DFT results

Within DFT-r2SCAN, a neutral O vacancy (site 3 of 4) in KIO3 [R3] (40-atom cell, from the pure elements) is found to have a formation energy E_f of 1.69 eV.
A neutral Mg self-interstitial in Mg3Y3PtCuZn [No. 143] (27-atom cell, μi = μi(pure element)) was studied in DFT-HSE06 (remark: doubtful: it includes the strain energy of another functional's geometry), where its formation energy E_f equals 2.23 eV.
Within DFT-r2SCAN, a neutral missing Li atom in LiLa2SbO6 [No. 14] (40-atom cell, μi = μi(pure element)) is found to have a formation energy E_f of 5.65 eV.
A neutral missing C atom (site 1 of 2) in Lu4B3C4 [No. 10] (44-atom cell, μi = μi(pure element)) was studied in PET-OMAD-S (machine-learned potential), where its formation energy E_f equals 0.84 eV.